DFT results

crystal  symmetry  case  method  surface energy σ [J/m2]
hexagonal TbTc2(10-10) slab  P63/mmc  terminated by Tb2Tc over 2 Tc  r2SCAN  1.7
tetragonal Ba3Bi2O6(100) slab  I4/mmm  terminated by Ba3Bi2O6 over Ba3Bi2O6  r2SCAN  0.3
orthorhombic MnFe2Ge2(100) slab  Pmma  terminated by a half-occupied layer of MnFe over FeGe2  r2SCAN  1.6
monoclinic SrIn4(010) slab  C2/m  terminated by SrIn4 over SrIn4  r2SCAN  0.5
SbAsO4  P21/m  (011) surface, ending in half a plane of O over AsO, half a plane of O and Sb  r²SCAN+rVV10  0.7
orthorhombic Cu2GaF6(101) slab  Pnnm  terminated by F over CuF  r2SCAN  0.2
H5As3O10  P-1  (010) surface, ending in H over O and H  r²SCAN+rVV10  0.3
orthorhombic Rb5GeP3(001) slab  Pnma  terminated by Rb over P  r²SCAN+rVV10  0.3